Computed values

monoclinic Ta2VFeCo2 [C2/m] | MACE-MPA-0 (machine-learned potential) | E_f -0.2 eV per atom
B2 W0.5Mo0.5 | AM05 | E_f 0.0 eV per atom
RbCdInCl6 [P312] | PBEsol | E_f -1.4 eV per atom
monoclinic ordered Mg0.25Zn0.75S0.5Te0.5 [Pm] | PBEsol | E_f -0.6 eV per atom